Calculated properties

| formula | symmetry | system | functional | specific surface energy [J m-2] |
|---|---|---|---|---|
| Cd3S2Te | P3m1 | (11-20) face, 10.7 Å thick film | PET-OMat-S (machine-learned potential) | 0.21 |